Simulation summary

We ran r2SCAN+rVV10 with HSE06 band edges on P4₁2₁2 TeO₂(110) deposited on I4₁/a CaZnF₄(112) and found that its VBO (TeO₂ − CaZnF₄) is 3.14 eV and its CBO (TeO₂ − CaZnF₄) is -0.56 eV.